DFT results

| Formula | Symmetry | Theory | Energy of formation [eV per atom] |
|---|---|---|---|
| Sc2InGaO6 | R3 | SevenNet-0 (machine-learned potential) | -2.62 |
| CdSn3O4 | P4mm | optB88-vdW | -1.37 |
| rhombohedral Co$_{3}$FeSe$_{8}$ | R$\bar{3}$ | PET-OMat-S (machine-learned potential) | -0.30 |
| cubic Au$_{4}$BrN | P$\bar{4}$3m | r2SCAN+rVV10 | 0.52 |